PBEsol on r²SCAN+rVV10 geometries run on IrO2/o-Hf0.5Zr0.5O2/IrO2 stack in short circuit ((001)-oriented Pca2_1 film, O-terminated (100) electrodes), 8 cation planes thick, ordered alloy, rutile IrO2 strained to fit the film, abrupt single-domain model, polarization counted from cubic fluorite, with 1/2 O added for each outermost cation at its top interface, polarized toward the top interface, reached by spontaneous reversal from the opposite polarity (remark: not checked against measurements; the reference film became distorted at an interface; includes any change in the interface's reconstruction) finished: energy change from the stoichiometric interface (relative to O2 at 0 K, uncorrected, with the stoichiometric capacitor polarized the opposite way) = -0.34 eV per O added
PBEsol on r²SCAN+rVV10 geometries run on TiN/o-Hf0.5Zr0.5O2/TiN stack in short circuit ((001)-oriented Pca2_1 film, N-terminated (111) electrodes), ordered alloy slab spanning 8 cation planes, NaCl-structure TiN constrained to the film's in-plane lattice, one domain, abrupt interfaces, 1/2 extra oxygen per outermost cation at the top interface, P referenced to cubic fluorite and pointing at that interface (remark: not checked against measurements; an electrode reconstructed; an electrode reconstructed in the reference capacitor; includes any change in the interface's reconstruction) finished: uncorrected change in energy on oxygen uptake by the stoichiometric interface, with O2 at 0 K as reference = -1.68 eV per O added
PBEsol on r²SCAN+rVV10 geometries run on a shorted capacitor of polar (Pca21) Hf0.5Zr0.5O2 (001) between O-ended RuO2(100) electrodes, 8 cation planes thick, ordered alloy, rutile RuO2 strained to fit the film, abrupt single-domain model, polarization counted from cubic fluorite, with 1 O added for each outermost cation at its top interface, polarized toward the top interface (remark: not checked against measurements; an energy is sensitive to spin; the reference film became distorted at an interface; includes any change in the interface's reconstruction) finished: uncorrected change in energy on oxygen uptake by the stoichiometric interface, with O2 at 0 K as reference = -0.25 eV per O added